Simulation summary

| compound | symmetry | functional | calculated band gap [eV] |
|---|---|---|---|
| Na₂BF₅ | I4₁/amd | evGW0@r²SCAN | 11.96 |